{"compound": "reaction Ru(tmm)(CO)3(g) + 2 N2H4(g) → Ru(s) + 4 HCN(g) + 3 CO(g) + 5 H2(g)", "system": "tmm: trimethylenemethane", "method": "ωB97M-V with measured sublimation enthalpies", "remark": "this method missed its lab check", "reaction enthalpy at 298 K [eV]": 4.14}
{"compound": "reaction Mo(CH2CHCH2)4(g) + 2 chd(g) → Mo(s) + 2 C6H6(g) + 4 CH3CHCH2(g)", "system": "chd: 1,3-cyclohexadiene", "method": "CCSD(T) with measured sublimation enthalpies", "reaction enthalpy at 298 K [eV]": -2.98}